Calculated properties

H interstitial in amorphous Ga-Sn-O (Ga:Sn = 1:1), site-averaged / HSE06 (relaxed in HSE06) (remark: a learned potential made the glass; probably too shallow; leaves out levels buried in the valence band, so may be too shallow) / occupied Kohn–Sham level of H with respect to the conduction-band bottom at charge -1: -2.05 eV
H interstitial in amorphous In-Sb-O (In:Sb = 5:1), site-averaged / HISS (remark: a learned potential made the glass; leaves out levels buried in the valence band, so may be too shallow) / occupied Kohn–Sham level of H with respect to the conduction-band bottom at charge -1: -2.46 eV